Calculated properties

According to r2SCAN, Al17Mo4 (C2/c) has a mean net atomic charge of Mo from Bader analysis of -2.30 e and a mean net atomic charge of Al from Bader analysis of 0.54 e.